Calculated properties

A Mn-on-Fe substitution (MnFe) in rhombohedral FeAlO<sub>3</sub> [R32, #155] (1 in every 8 substituted) was studied in GGA-PBEsol, where its total spin moment m<sub>s</sub> of the cell equals 1 μB and its largest on-site spin moment equals 3.397 μB.